compound	system	method	remark	electric quadrupole coupling constant C_Q of the O-17 nucleus [MHz]
amorphous Ga-Zn oxide (Ga:Zn = 5:1)	O atom (bonded to 2 Ga and 2 Zn; 3.34 Å from the defect) at an O vacancy (charge 0; the missing O was bonded to 3 Ga; nearest metals Ga at 1.6 Å, Ga at 1.7 Å, Ga at 2.3 Å, Ga at 3.2 Å and Ga at 3.3 Å)	LAK on r2SCAN geometries	such values missed their lab check; a learned potential made the glass; includes a lasting rearrangement of the glass	-3.26